First-principles data

crystal	space group	functional	a [Å]	b-axis length [Å]	unit-cell parameter c [Å]
Ba<sub>3</sub>SmV<sub>2</sub>O<sub>8</sub>	Amm2	PBE+U	5.651	5.640	13.11